First-principles data

Task: estimate the SOGGA11 result for Fe₄NiInGa [Cm, #8].
Answer: density of states within about 0.4 eV of the Fermi energy 0.658 states/eV per atom, degree of spin polarisation around EF 1.05 % and maximum local spin moment 2.231 μ_B